DFT results

## first intermediate in the aqueous oxidation of the Cd-Te bond of Cd(OH)(H2O)2-TeH (a cluster model of CdTe) by H2O2, 3 further explicit waters, etchant at 1 mol/L, multistep oxidation; at this point: with the bond whole and no new group other than water on the metal after the oxidant has split
B3LYP-D4/C-PCM results
Cd-Te distance (bond to the leaving group): 2.856 Å

## amorphous Hf2Si2O5N2, reaction Hf-O + H2 → Hf-H + H-O of one molecule with one Hf-O bond, at one 2.33 Å bond picked as typical, with the attacked Hf bonded to 5 O and 2 N, and the leaving O to 1 Si and 2 Hf at angles of 87° and 108° to the bond, with the molecule beside it, before it reacts
r²SCAN+rVV10 results
remark: a learned potential made the glass
Bader charge of the attacked Hf: 2.58 e
Bader charge of the leaving O: -1.49 e
Bader charge of the molecule's attacking H: 0.06 e
Bader charge of the transferred H: -0.04 e

## B3 AlAs, (C_{As} + Si_{Al}) complex, lowest-energy configuration for each charge state
DD-r²SCAN results
remark: not checked against measurements
lowest principal value of the elastic dipole (positive if it expands the crystal) (charge 0): -17.9 eV
middle principal value of the elastic dipole (positive if it expands the crystal) (charge 0): -16.4 eV
highest principal value of the elastic dipole (positive if it expands the crystal) (charge 0): -16.4 eV

## alpha-quartz SiO2, (V_{Si} + H_{i}) complex, net magnetization 1 μB (q = 0), 0 μB (q = -1), metastable geometry for q = -1
DD-r²SCAN results
remark: such values missed their lab check
relaxation energy (charge 0, from the geometry of charge -1): 2.34 eV
relaxation energy (charge -1, from the geometry of charge 0): 2.35 eV